r2SCAN with spin–orbit coupling gives electron transport in CaTi(SO4)3 (space group R3c, No. 161) (remark: The electrons are so heavy that they may hop rather than move in bands, which the calculation assumes) a Seebeck coefficient at 600 K and a carrier concentration of 1e+18 cm⁻³ of -791 uV/K, a Seebeck coefficient at 600 K and a carrier concentration of 1e+19 cm⁻³ of -592 uV/K, a Seebeck coefficient at 600 K and a carrier concentration of 1e+20 cm⁻³ of -394 uV/K and a Seebeck coefficient at 600 K and a carrier concentration of 1e+21 cm⁻³ of -193 uV/K.

HSE06 with spin–orbit coupling predicts that electron transport in CuZn2AlSe4 (space group I-42m, No. 121) has a Seebeck coefficient at 600 K and a carrier concentration of 1e+18 cm⁻³ of -341 uV/K, a Seebeck coefficient at 600 K and a carrier concentration of 1e+19 cm⁻³ of -160 uV/K and a Seebeck coefficient at 600 K and a carrier concentration of 1e+20 cm⁻³ of -48 uV/K.

HSE06 with spin–orbit coupling gives electrons in Ca3Ga2N4 (space group C2/c) a Seebeck coefficient at 600 K and a carrier concentration of 1e+18 cm⁻³ of -418 uV/K, a Seebeck coefficient at 600 K and a carrier concentration of 1e+19 cm⁻³ of -228 uV/K and a Seebeck coefficient at 600 K and a carrier concentration of 1e+20 cm⁻³ of -85 uV/K.

HSE06 with spin–orbit coupling predicts that hole transport in Mg3ZnO4 (space group Pmmm, No. 47) has a Seebeck coefficient at 600 K and a carrier concentration of 1e+18 cm⁻³ of 732 uV/K, a Seebeck coefficient at 600 K and a carrier concentration of 1e+19 cm⁻³ of 534 uV/K, a Seebeck coefficient at 600 K and a carrier concentration of 1e+20 cm⁻³ of 339 uV/K and a Seebeck coefficient at 600 K and a carrier concentration of 1e+21 cm⁻³ of 162 uV/K.

r2SCAN with spin–orbit coupling predicts that electrons in LiYW2O8 (space group P2/c) (remark: The electrons are so heavy that they may hop rather than move in bands, which the calculation assumes) has a Seebeck coefficient at 600 K and a carrier concentration of 1e+18 cm⁻³ of -789 uV/K, a Seebeck coefficient at 600 K and a carrier concentration of 1e+19 cm⁻³ of -590 uV/K, a Seebeck coefficient at 600 K and a carrier concentration of 1e+20 cm⁻³ of -392 uV/K and a Seebeck coefficient at 600 K and a carrier concentration of 1e+21 cm⁻³ of -194 uV/K.

r2SCAN with spin–orbit coupling predicts that electron transport in SrLaAsTe (space group R3m, No. 160) (remark: The undoped crystal's own electrons and holes change the coefficient by 10 μV/K or more up to 10¹⁸ per cm³ at 900 K, and the second set's often at heavier doping and lower temperature too. Those values hang on the gap, and on giving electrons and holes the same relaxation time. r2SCAN usually makes a gap too narrow. HSE06 gives these bands a gap of 1.12 eV) has a Seebeck coefficient at 600 K and a carrier concentration of 1e+18 cm⁻³ of -588 uV/K, a Seebeck coefficient at 600 K and a carrier concentration of 1e+19 cm⁻³ of -390 uV/K, a Seebeck coefficient at 600 K and a carrier concentration of 1e+20 cm⁻³ of -201 uV/K and a Seebeck coefficient at 600 K and a carrier concentration of 1e+21 cm⁻³ of -63 uV/K.

HSE06 with spin–orbit coupling predicts that hole transport in yttrium orthoscandate (space group P6_3cm, No. 185) has a Seebeck coefficient at 600 K and a carrier concentration of 1e+18 cm⁻³ of 764 uV/K, a Seebeck coefficient at 600 K and a carrier concentration of 1e+19 cm⁻³ of 566 uV/K, a Seebeck coefficient at 600 K and a carrier concentration of 1e+20 cm⁻³ of 370 uV/K and a Seebeck coefficient at 600 K and a carrier concentration of 1e+21 cm⁻³ of 187 uV/K.

HSE06 with spin–orbit coupling gives hole transport in Sr3Y2O6 (space group I4/mmm, No. 139) a Seebeck coefficient at 600 K and a carrier concentration of 1e+18 cm⁻³ of 643 uV/K, a Seebeck coefficient at 600 K and a carrier concentration of 1e+19 cm⁻³ of 445 uV/K, a Seebeck coefficient at 600 K and a carrier concentration of 1e+20 cm⁻³ of 250 uV/K and a Seebeck coefficient at 600 K and a carrier concentration of 1e+21 cm⁻³ of 112 uV/K.

r2SCAN with spin–orbit coupling gives hole transport in YInS2 (space group R3m, No. 160) a Seebeck coefficient at 600 K and a carrier concentration of 1e+18 cm⁻³ of 465 uV/K, a Seebeck coefficient at 600 K and a carrier concentration of 1e+19 cm⁻³ of 271 uV/K and a Seebeck coefficient at 600 K and a carrier concentration of 1e+20 cm⁻³ of 106 uV/K.

r2SCAN with spin–orbit coupling gives hole transport in lithium hexafluorobismuthate (space group R-3, No. 148) (remark: The holes are so heavy that they may hop rather than move in bands, which the calculation assumes) a Seebeck coefficient at 600 K and a carrier concentration of 1e+18 cm⁻³ of 928 uV/K, a Seebeck coefficient at 600 K and a carrier concentration of 1e+19 cm⁻³ of 729 uV/K, a Seebeck coefficient at 600 K and a carrier concentration of 1e+20 cm⁻³ of 531 uV/K and a Seebeck coefficient at 600 K and a carrier concentration of 1e+21 cm⁻³ of 332 uV/K.

r2SCAN with spin–orbit coupling gives hole transport in CaAuAs (space group P6_3/mmc, No. 194) (remark: The undoped crystal's own electrons and holes change the coefficient by 10 μV/K or more up to 10²⁰ per cm³ at 300 K, up to 10²⁰ at 600 K and up to 10²⁰ at 900 K, and the second set's often at heavier doping and lower temperature too. Those values hang on the overlap, and on giving electrons and holes the same relaxation time. r2SCAN can close a real gap) a Seebeck coefficient at 600 K and a carrier concentration of 1e+18 cm⁻³ of 17 uV/K, a Seebeck coefficient at 600 K and a carrier concentration of 1e+19 cm⁻³ of 20 uV/K, a Seebeck coefficient at 600 K and a carrier concentration of 1e+20 cm⁻³ of 29 uV/K and a Seebeck coefficient at 600 K and a carrier concentration of 1e+21 cm⁻³ of 29 uV/K.

r2SCAN with spin–orbit coupling predicts that electrons in Ag2Ga2TeSe3 (space group C2) has a Seebeck coefficient at 600 K and a carrier concentration of 1e+18 cm⁻³ of -294 uV/K, a Seebeck coefficient at 600 K and a carrier concentration of 1e+19 cm⁻³ of -126 uV/K and a Seebeck coefficient at 600 K and a carrier concentration of 1e+20 cm⁻³ of -42 uV/K.

HSE06 with spin–orbit coupling predicts that holes in KAl(CO3)(OH)2 (space group Cmcm) has a Seebeck coefficient at 600 K and a carrier concentration of 1e+18 cm⁻³ of 765 uV/K, a Seebeck coefficient at 600 K and a carrier concentration of 1e+19 cm⁻³ of 566 uV/K, a Seebeck coefficient at 600 K and a carrier concentration of 1e+20 cm⁻³ of 369 uV/K and a Seebeck coefficient at 600 K and a carrier concentration of 1e+21 cm⁻³ of 178 uV/K.

HSE06 with spin–orbit coupling gives hole transport in SnP2Se3S3 (space group R3, No. 146) a Seebeck coefficient at 600 K and a carrier concentration of 1e+18 cm⁻³ of 693 uV/K, a Seebeck coefficient at 600 K and a carrier concentration of 1e+19 cm⁻³ of 495 uV/K, a Seebeck coefficient at 600 K and a carrier concentration of 1e+20 cm⁻³ of 297 uV/K and a Seebeck coefficient at 600 K and a carrier concentration of 1e+21 cm⁻³ of 108 uV/K.

HSE06 with spin–orbit coupling gives hole transport in α-quartz silicon(IV) oxide (space group P3_221, No. 154) a Seebeck coefficient at 600 K and a carrier concentration of 1e+18 cm⁻³ of 854 uV/K, a Seebeck coefficient at 600 K and a carrier concentration of 1e+19 cm⁻³ of 656 uV/K, a Seebeck coefficient at 600 K and a carrier concentration of 1e+20 cm⁻³ of 457 uV/K and a Seebeck coefficient at 600 K and a carrier concentration of 1e+21 cm⁻³ of 258 uV/K.

HSE06 with spin–orbit coupling predicts that holes in Y4N2Te2Se (space group C2/m) has a Seebeck coefficient at 600 K and a carrier concentration of 1e+18 cm⁻³ of 578 uV/K, a Seebeck coefficient at 600 K and a carrier concentration of 1e+19 cm⁻³ of 381 uV/K, a Seebeck coefficient at 600 K and a carrier concentration of 1e+20 cm⁻³ of 192 uV/K and a Seebeck coefficient at 600 K and a carrier concentration of 1e+21 cm⁻³ of 49 uV/K.

HSE06 with spin–orbit coupling predicts that electrons in cubic perovskite RbPbF3 (space group Pm-3m) has a Seebeck coefficient at 600 K and a carrier concentration of 1e+18 cm⁻³ of -474 uV/K, a Seebeck coefficient at 600 K and a carrier concentration of 1e+19 cm⁻³ of -280 uV/K and a Seebeck coefficient at 600 K and a carrier concentration of 1e+20 cm⁻³ of -114 uV/K.

HSE06 with spin–orbit coupling predicts that electrons in LiNbO2 (space group P63/mmc) has a Seebeck coefficient at 600 K and a carrier concentration of 1e+18 cm⁻³ of -786 uV/K, a Seebeck coefficient at 600 K and a carrier concentration of 1e+19 cm⁻³ of -588 uV/K, a Seebeck coefficient at 600 K and a carrier concentration of 1e+20 cm⁻³ of -393 uV/K and a Seebeck coefficient at 600 K and a carrier concentration of 1e+21 cm⁻³ of -211 uV/K.

HSE06 with spin–orbit coupling predicts that electron transport in 12R-Cs2NaAlF6 has a Seebeck coefficient at 600 K and a carrier concentration of 1e+18 cm⁻³ of -485 uV/K, a Seebeck coefficient at 600 K and a carrier concentration of 1e+19 cm⁻³ of -290 uV/K and a Seebeck coefficient at 600 K and a carrier concentration of 1e+20 cm⁻³ of -118 uV/K.

r2SCAN with spin–orbit coupling predicts that electron transport in Al4TiO8 (space group C2/m, No. 12) has a Seebeck coefficient at 600 K and a carrier concentration of 1e+18 cm⁻³ of -738 uV/K, a Seebeck coefficient at 600 K and a carrier concentration of 1e+19 cm⁻³ of -539 uV/K, a Seebeck coefficient at 600 K and a carrier concentration of 1e+20 cm⁻³ of -340 uV/K and a Seebeck coefficient at 600 K and a carrier concentration of 1e+21 cm⁻³ of -132 uV/K.

r2SCAN with spin–orbit coupling gives electron transport in AsSeI (space group P2_1/c, No. 14) a Seebeck coefficient at 600 K and a carrier concentration of 1e+18 cm⁻³ of -630 uV/K, a Seebeck coefficient at 600 K and a carrier concentration of 1e+19 cm⁻³ of -433 uV/K, a Seebeck coefficient at 600 K and a carrier concentration of 1e+20 cm⁻³ of -244 uV/K and a Seebeck coefficient at 600 K and a carrier concentration of 1e+21 cm⁻³ of -91 uV/K.

r2SCAN with spin–orbit coupling predicts that hole transport in InSiS3 (space group P-31m, No. 162) has a Seebeck coefficient at 600 K and a carrier concentration of 1e+18 cm⁻³ of 703 uV/K, a Seebeck coefficient at 600 K and a carrier concentration of 1e+19 cm⁻³ of 505 uV/K, a Seebeck coefficient at 600 K and a carrier concentration of 1e+20 cm⁻³ of 307 uV/K and a Seebeck coefficient at 600 K and a carrier concentration of 1e+21 cm⁻³ of 119 uV/K.

HSE06 with spin–orbit coupling gives electron transport in lithium thioethoxide (space group P2_1/c, No. 14) a Seebeck coefficient at 600 K and a carrier concentration of 1e+18 cm⁻³ of -576 uV/K, a Seebeck coefficient at 600 K and a carrier concentration of 1e+19 cm⁻³ of -378 uV/K, a Seebeck coefficient at 600 K and a carrier concentration of 1e+20 cm⁻³ of -191 uV/K and a Seebeck coefficient at 600 K and a carrier concentration of 1e+21 cm⁻³ of -53 uV/K.

r2SCAN with spin–orbit coupling predicts that hole transport in Cu2TiTe3 (space group C2/m, No. 12) (remark: The undoped crystal's own electrons and holes change the coefficient by 10 μV/K or more up to 10²⁰ per cm³ at 300 K, up to 10²⁰ at 600 K and up to 10²⁰ at 900 K, and the second set's often at heavier doping and lower temperature too. Those values hang on the overlap, and on giving electrons and holes the same relaxation time. r2SCAN can close a real gap. HSE06 gives these bands a gap of 0.32 eV) has a Seebeck coefficient at 600 K and a carrier concentration of 1e+18 cm⁻³ of 21 uV/K, a Seebeck coefficient at 600 K and a carrier concentration of 1e+19 cm⁻³ of 27 uV/K, a Seebeck coefficient at 600 K and a carrier concentration of 1e+20 cm⁻³ of 78 uV/K and a Seebeck coefficient at 600 K and a carrier concentration of 1e+21 cm⁻³ of 64 uV/K.

r2SCAN with spin–orbit coupling predicts that electron transport in SrTaSbO6 (space group P-31c, No. 163) has a Seebeck coefficient at 600 K and a carrier concentration of 1e+18 cm⁻³ of -637 uV/K, a Seebeck coefficient at 600 K and a carrier concentration of 1e+19 cm⁻³ of -439 uV/K, a Seebeck coefficient at 600 K and a carrier concentration of 1e+20 cm⁻³ of -240 uV/K and a Seebeck coefficient at 600 K and a carrier concentration of 1e+21 cm⁻³ of -60 uV/K.

HSE06 with spin–orbit coupling predicts that hole transport in Ti2O(PO4)2 (space group P-1, No. 2) (remark: The holes are so heavy that they may hop rather than move in bands, which the calculation assumes) has a Seebeck coefficient at 600 K and a carrier concentration of 1e+18 cm⁻³ of 752 uV/K, a Seebeck coefficient at 600 K and a carrier concentration of 1e+19 cm⁻³ of 554 uV/K, a Seebeck coefficient at 600 K and a carrier concentration of 1e+20 cm⁻³ of 355 uV/K and a Seebeck coefficient at 600 K and a carrier concentration of 1e+21 cm⁻³ of 152 uV/K.

r2SCAN with spin–orbit coupling predicts that electron transport in IrSbS (space group Pca2_1, No. 29) has a Seebeck coefficient at 600 K and a carrier concentration of 1e+18 cm⁻³ of -535 uV/K, a Seebeck coefficient at 600 K and a carrier concentration of 1e+19 cm⁻³ of -339 uV/K, a Seebeck coefficient at 600 K and a carrier concentration of 1e+20 cm⁻³ of -159 uV/K and a Seebeck coefficient at 600 K and a carrier concentration of 1e+21 cm⁻³ of -81 uV/K.

r2SCAN with spin–orbit coupling predicts that electron transport in MgZnSeS (space group P3m1, No. 156) has a Seebeck coefficient at 600 K and a carrier concentration of 1e+18 cm⁻³ of -368 uV/K, a Seebeck coefficient at 600 K and a carrier concentration of 1e+19 cm⁻³ of -182 uV/K and a Seebeck coefficient at 600 K and a carrier concentration of 1e+20 cm⁻³ of -57 uV/K.

HSE06 with spin–orbit coupling predicts that hole transport in SnSiP3 (space group Pnma, No. 62) has a Seebeck coefficient at 600 K and a carrier concentration of 1e+18 cm⁻³ of 0 uV/K, a Seebeck coefficient at 600 K and a carrier concentration of 1e+19 cm⁻³ of 0 uV/K, a Seebeck coefficient at 600 K and a carrier concentration of 1e+20 cm⁻³ of -1 uV/K and a Seebeck coefficient at 600 K and a carrier concentration of 1e+21 cm⁻³ of -4 uV/K.

HSE06 with spin–orbit coupling gives hole transport in MgCdTe2 (space group P3m1, No. 156) a Seebeck coefficient at 600 K and a carrier concentration of 1e+18 cm⁻³ of 564 uV/K, a Seebeck coefficient at 600 K and a carrier concentration of 1e+19 cm⁻³ of 370 uV/K, a Seebeck coefficient at 600 K and a carrier concentration of 1e+20 cm⁻³ of 196 uV/K and a Seebeck coefficient at 600 K and a carrier concentration of 1e+21 cm⁻³ of 63 uV/K.

HSE06 with spin–orbit coupling predicts that hole transport in NaCuZrS3 (space group Cmcm, No. 63) has a Seebeck coefficient at 600 K and a carrier concentration of 1e+18 cm⁻³ of 607 uV/K, a Seebeck coefficient at 600 K and a carrier concentration of 1e+19 cm⁻³ of 409 uV/K, a Seebeck coefficient at 600 K and a carrier concentration of 1e+20 cm⁻³ of 215 uV/K and a Seebeck coefficient at 600 K and a carrier concentration of 1e+21 cm⁻³ of 77 uV/K.

r2SCAN with spin–orbit coupling gives holes in Ba7SrTi8O24 (space group I4mm) a Seebeck coefficient at 600 K and a carrier concentration of 1e+18 cm⁻³ of 714 uV/K, a Seebeck coefficient at 600 K and a carrier concentration of 1e+19 cm⁻³ of 516 uV/K, a Seebeck coefficient at 600 K and a carrier concentration of 1e+20 cm⁻³ of 318 uV/K and a Seebeck coefficient at 600 K and a carrier concentration of 1e+21 cm⁻³ of 129 uV/K.